InGaZnO4 in a low-density amorphous state at 5.24 g/cm³, O atom (bonded to 2 In and 1 Zn; to 2 In and 2 Zn without the defect; 3.76 Å from the defect) at interstitial H (charge -1; as a hydroxyl; nearest metals Zn at 2.4 Å, Zn at 2.4 Å, Ga at 2.7 Å, In at 3.0 Å and Zn at 3.4 Å) by LAK on r²SCAN geometries (remark: such values missed their lab check; a learned potential made the glass; metals trap two of the electrons, and in HSE06 such forms are almost never as stable as charge +1; includes a lasting rearrangement of the glass) => ¹⁷O C_Q 4.80 MHz